Calculated properties

LiVFeSi (F4̄3m, no. 216); r2SCAN meta-GGA; mean Bader atomic volume of lithium 2.6 Å^3; mean Bader atomic volume of vanadium 10.5 Å^3; mean Bader atomic volume of iron 14.3 Å^3; mean Bader atomic volume of silicon 16.1 Å^3
Ga₅P₃Te₂S (Pmm2, no. 25); r2SCAN meta-GGA; mean Bader atomic volume of gallium 15.6 Å^3; mean Bader atomic volume of phosphorus 26.6 Å^3; mean Bader atomic volume of tellurium 36.0 Å^3; mean Bader atomic volume of sulfur 29.9 Å^3